First-principles data

Task: estimate the PBE result for the (0001) surface of α-quartz BeF2 [P3121] (12.2 Å film).
Answer: CBM depth below vacuum 2.10 eV

Q: What does LDA give for the (100) face of D022 ZrAl₃ [I4/mmm, tetragonal] (slab thickness = 4.0 Å)?
A: The work function Φ is 4.12 eV.
When ZrAl3 (phase not stated) is measured, the work function is 3.31 eV (1400 K, approximate).